DFT results

HSE06 gives ZrNbRu2 (P4/mmm) a calculated energy gap of 0.00 eV.